Simulation summary

We ran r²SCAN with semicore states on an O atom (bonded to 3 Ga at 1.82 to 1.94 Å) (the higher in coupling of 2 such) in Ga2O3 (amorphous) (no defects, quench #8) (remark: such values missed their lab check; a learned potential made the glass) and found that its ¹⁷O quadrupolar coupling constant C_Q is 6.72 MHz. When an O atom (bonded to 1 Ga and 3 Zn; 3.36 Å from the defect) at interstitial H (charge +1; as a hydroxyl; nearest metals Zn at 2.5 Å, Ga at 2.5 Å, Zn at 2.5 Å, Zn at 2.6 Å and Zn at 2.7 Å) in a-Ga-Zn-O (cation ratio Ga:Zn = 1:5) is calculated with HSE06 on r²SCAN geometries (remark: such values missed their lab check; a learned potential made the glass), the ¹⁷O quadrupolar coupling constant C_Q is 1.49 MHz. When an O atom (bonded to 1 In and 2 Ga; 2.62 Å from the defect) at an O vacancy with one H 3.7 Å away (charge -1; as H on metal; the missing O was bonded to 4 In; the metals nearest to the vacant site are Ga at 1.7 Å, In at 1.7 Å, In at 1.8 Å, In at 3.2 Å and Zn at 3.6 Å) in a-In–Ga–Zn–O with cation ratio In:Ga:Zn = 4:1:1 is calculated with r²SCAN (remark: such values missed their lab check; a learned potential made the glass; it may ionize in a larger cell; metals trap two of the electrons, and in HSE06 such forms are almost never as stable as charge +1), the ¹⁷O quadrupolar coupling constant C_Q is 5.35 MHz and the quadrupole asymmetry parameter η is 0.51. We ran LAK on r²SCAN geometries on an O atom (neighbours In at 2.12 Å (which has 4 O), In at 2.15 Å (6 O), In at 2.32 Å (6 O), In at 2.35 Å (6 O); 3.56 Å from the defect) at interstitial H (charge -1; as H on metal; nearest metals In at 2.0 Å, In at 2.1 Å, In at 2.4 Å, In at 2.8 Å and In at 3.3 Å) in In2O3 (amorphous) (remark: such values missed their lab check; a learned potential made the glass; usually not the lowest form at this charge) and found that its ¹⁷O quadrupolar coupling constant C_Q is 3.99 MHz and its quadrupole asymmetry parameter η is 0.71. We ran HSE06 on r²SCAN geometries on an O atom (bonded to 1 In and 3 Zn; 3.04 Å from the defect) at an O vacancy (charge +2; the missing O was bonded to 2 In and 2 Zn; nearest metals Zn at 2.1 Å, Zn at 2.2 Å, In at 2.3 Å, In at 2.8 Å and In at 3.3 Å) in a-In-Zn-O (cation ratio In:Zn = 1:1) (remark: such values missed their lab check; a learned potential made the glass) and found that its ¹⁷O quadrupolar coupling constant C_Q is -2.98 MHz. When an O atom (bonded to 2 Ga and 1 Zn; 3.10 Å from the defect) at an O vacancy (charge +2; the missing O was bonded to 2 Ga and 2 Zn; nearest metals Ga at 2.2 Å, Ga at 2.4 Å, Zn at 2.5 Å, Zn at 2.8 Å and Ga at 3.4 Å) in amorphous Ga-Zn oxide (Ga:Zn = 5:1) is calculated with r²SCAN (remark: such values missed their lab check; a learned potential made the glass), the ¹⁷O quadrupolar coupling constant C_Q is 5.17 MHz and the quadrupole asymmetry parameter η is 0.57. We ran LAK on r²SCAN geometries on an O atom (bonded to 2 Ga and 1 Zn; 2.79 Å from the defect) at interstitial H (charge -1; as H on metal; nearest metals Ga at 1.5 Å, Zn at 2.2 Å, Ga at 2.7 Å, Ga at 3.2 Å and Zn at 3.7 Å) in a-Ga-Zn-O (cation ratio Ga:Zn = 2:1) (remark: such values missed their lab check; a learned potential made the glass; usually not the lowest form at this charge) and found that its ¹⁷O quadrupolar coupling constant C_Q is 4.75 MHz. We ran r²SCAN on an O atom (bonded to 3 In and 1 Ga; 3.24 Å from the defect) at interstitial H (charge -1; as a hydroxyl; nearest metals In at 2.5 Å, In at 2.6 Å, In at 2.8 Å, In at 3.0 Å and In at 3.3 Å) in a-In-Ga-O (cation ratio In:Ga = 3:1) (remark: such values missed their lab check; a learned potential made the glass; it may ionize in a larger cell; metals trap two of the electrons, and in HSE06 such forms are almost never as stable as charge +1) and found that its ¹⁷O quadrupolar coupling constant C_Q is -1.58 MHz and its quadrupole asymmetry parameter η is 0.64.